LDA run on tetragonal CaRhAl5 in P4/mmm finished: N(E) within ~0.2 eV of E_F = 0.320 states/eV per atom
HSE06 run on hexagonal CoGeN2 in P63/mmc finished: N(E) within ~0.2 eV of E_F = 0.408 states/eV per atom, Hill-averaged shear modulus G_H = 72.69 GPa, modulus of elasticity (Hill average) = 195.9 GPa, c11 = 232.7 GPa, c12 = 154.0 GPa, c13 = 180.9 GPa
TM run on tetragonal TiPd2Sn in P4/mmm finished: N(E) within ~0.2 eV of E_F = 0.343 states/eV per atom, Fermi-surface average of v_F = 5.227 10⁵ m/s
PBEsol run on tetragonal CaRhCoP2 in I-4m2, sheared by +4.5% between the [110] and [001] axes finished: N(E) within ~0.2 eV of E_F = 0.628 states/eV per atom, near-E_F spin polarization = 12.45 %, largest local magnetic moment (spin contribution) = 0.445 μB, total energy per atom referenced to zero strain = 8.224 meV per atom, shearing stress (τ) = 4.047 GPa